First-principles data

Q: What does DFT-PBEsol give for SiZrO4 (Cmmm, orthorhombic)?
A: The formation energy from the elements is -2.99 eV per atom.
As measured, SiZrO4 (zircon, I41/amd) has a formation enthalpy of -2033.4 kJ/mol.

Q: What does DFT-PBE give for Nb3Hf2N5 (P-6m2, hexagonal) (remark: doubtful: it includes the strain energy of another functional's geometry)?
A: The formation energy from the elements is -1.41 eV per atom.

Q: What does DFT-r2SCAN give for sodium hexafluorogallate (Fm-3m, cubic)?
A: The formation energy from the elements is -2.95 eV per atom.

Task: estimate the SCAN result for ordered YSc2.5In0.5N4 (C222, orthorhombic).
Answer: formation energy from the elements -1.83 eV per atom

Task: estimate the DFT-PBE result for Al2BiLaO6 (R32, rhombohedral).
Answer: formation energy from the elements -2.65 eV per atom

Q: What does DFT-PBEsol give for TaNbC2 (P-3m1) (remark: doubtful: it includes the strain energy of another functional's geometry)?
A: The formation energy from the elements is -0.66 eV per atom.

Task: estimate the DFT-PBE result for TaWN2 (P3m1).
Answer: formation energy from the elements -0.54 eV per atom

Q: What does DFT-PBEsol give for GaB5P6 (Cm, monoclinic) (remark: doubtful: it includes the strain energy of another functional's geometry)?
A: The formation energy from the elements is -0.30 eV per atom.

Task: estimate the MACE-MPA-0 (machine-learned potential) result for TiZr2N (P63/mmc, hexagonal).
Answer: formation energy from the elements -0.81 eV per atom

Q: What does DFT (LDA) give for ordered PbZr0.5Ti0.5O3 (P4mm, tetragonal)?
A: The formation energy from the elements is -2.74 eV per atom.

Q: What does DFT-r2SCAN give for Ga2NiLi (Fm-3m, cubic)?
A: The formation energy from the elements is -0.39 eV per atom.

Q: What does DFT (LDA) give for W3FeB8 (P3m1) (remark: doubtful: it includes the strain energy of another functional's geometry)?
A: The formation energy from the elements is -0.35 eV per atom.

Q: What does DFT-PBEsol give for CoMn (Pmmn)?
A: The formation energy from the elements is 0.02 eV per atom.

Task: estimate the PBE+D3 result for CuIn (Pm-3m).
Answer: formation energy from the elements 0.17 eV per atom

Task: estimate the MACE-MPA-0 (machine-learned potential) result for bismuth monoselenide (P21/c, monoclinic) (remark: doubtful: it includes the strain energy of another functional's geometry).
Answer: formation energy from the elements -0.20 eV per atom
In the lab, BiSe (P-3m1) shows a formation enthalpy of -46.1 kJ/mol, or -0.2389 eV/atom (298.15 K).

Q: What does DFT-PBEsol give for niobium monocarbide (P63/mmc, hexagonal)?
A: The formation energy from the elements is -0.54 eV per atom.
In the lab, NbC (face-centred cubic, Fm-3m) shows a formation enthalpy of -140.6 kJ/mol.

Task: estimate the DFT-PBEsol result for ordered Sc0.5Al0.5N (R-3m, rhombohedral).
Answer: formation energy from the elements -1.88 eV per atom

Task: estimate the PBE+U result for CsLi3Fe4F12 (Pm).
Answer: formation energy from the elements -2.73 eV per atom

Task: estimate the PET-OMat-S (machine-learned potential) result for HgMg2Te3 (I-4m2, tetragonal).
Answer: formation energy from the elements -0.63 eV per atom

Task: estimate the SevenNet-l3i5 (machine-learned potential) result for V2Ti4MoN7 (R3m, rhombohedral).
Answer: formation energy from the elements -1.33 eV per atom

Task: estimate the PBE+U result for SrCr4O7 (C2/c).
Answer: formation energy from the elements -2.21 eV per atom

Q: What does MACE-MPA-0 (machine-learned potential) give for Mg2SSe (Cm)?
A: The formation energy from the elements is -1.34 eV per atom.

Q: What does DFT-PBEsol give for AlTaTiC (P-6m2, hexagonal)?
A: The formation energy from the elements is -0.71 eV per atom.

Q: What does DFT-PBEsol give for cubic zirconium mononitride?
A: The formation energy from the elements is -1.96 eV per atom.
Experimentally, it has a formation enthalpy of -365.3 kJ/mol (298.15 K).

Task: estimate the optB88-vdW result for molybdenum(VI) oxide-II (remark: doubtful: it includes the strain energy of another functional's geometry).
Answer: formation energy from the elements -2.18 eV per atom
When MoO3 (molybdite, Pnma) is measured, the formation enthalpy is -745.2 kJ/mol (298 K).

Task: estimate the r2SCAN+D3(BJ)-ATM result for NbTa2K3O9 (P4/mmm, tetragonal).
Answer: formation energy from the elements -2.91 eV per atom

Task: estimate the SevenNet-l3i5 (machine-learned potential) result for CdPb5S4Se2 (C2/m, monoclinic).
Answer: formation energy from the elements -0.53 eV per atom

Task: estimate the SevenNet-l3i5 (machine-learned potential) result for NiAs-type chromium monotelluride (P63/mmc, hexagonal).
Answer: formation energy from the elements -0.09 eV per atom

Task: estimate the DFT-PBE result for FePt3B4 (Cm) (remark: doubtful: it includes the strain energy of another functional's geometry).
Answer: formation energy from the elements 0.02 eV per atom

Q: What does DFT (LDA) give for NbTa2CN2 (Pm, monoclinic) (remark: doubtful: it includes the strain energy of another functional's geometry)?
A: The formation energy from the elements is -1.09 eV per atom.

Task: estimate the DFT-PBEsol result for Pb2TiSnO6 (Pmm2).
Answer: formation energy from the elements -1.94 eV per atom

Q: What does PET-MAD-S 1.6 (machine-learned potential) give for a freestanding sheet of molybdenum ditelluride?
A: The formation energy from the elements is -0.28 eV per atom.